DFT results

compound	space group	system	theory	remark	result
Ga2BaB2O7	Cmcm	V_B^{0}, 24-atom host supercell	r2SCAN+D3(BJ)	doubtful: the run may have ended in a false, metastable or unconverged electronic or spin state	largest atomic spin magnetic moment 0.859 Bohr magnetons
In2Sb4Te9	Cm	two-dimensional crystal, 2 ML	rev-vdW-DF2	doubtful: the gap is so narrow that the bands may be inverted	m_e* 0.28 mₑ
NbCuSn	Pnma	-	optB88-vdW	doubtful: it includes the strain energy of another functional's geometry	formation energy from the elements 0.08 eV per atom
iron monoaluminide (001) surface	Imma	t_film = 16.3 Å	GGA-PBEsol	-	spin polarization ratio near the Fermi energy -38.89 %; largest atomic spin magnetic moment 2.090 Bohr magnetons
GaPt2Si (001) surface	P21/m	t_film = 12.5 Å	WC	-	vacuum work function 3.95 eV
AgScSe2 (100) surface	P212121	t_film = 4.0 Å	GGA-PBEsol	-	surface energy σ 0.27 J/m^2
BeZn2Te3	P3m1	(11-20) surface, 4.2 Å film	r²SCAN	-	valence band maximum below the vacuum level 5.75 eV
RhNbP	Pnma	V_P^{0}, 24-atom host supercell	HSE	-	DOS within ~0.4 eV of E_F 0.395 states/eV per atom
Al2PdLa2 (110) surface	C2/m	t_film = 8.4 Å	GGA-PBEsol	-	surface energy σ 1.17 J/m^2
MnHf2Ba3O9	P-3m1	V_Hf^{0}, 30-atom host supercell	BEEF-vdW	doubtful	net spin magnetic moment per cell 1.974 Bohr magnetons; largest atomic spin magnetic moment 2.430 Bohr magnetons
Fe3CoNi3	R3m	(11-20) surface, 6.2 Å film	r²SCAN	-	DOS within ~0.2 eV of E_F 0.752 states/eV per atom; spin polarization ratio near the Fermi energy -57.67 %; largest atomic spin magnetic moment 3.240 Bohr magnetons
InPtSr (001) surface	P213	t_film = 10.5 Å	r²SCAN	-	calculated electronic band gap 0.00 eV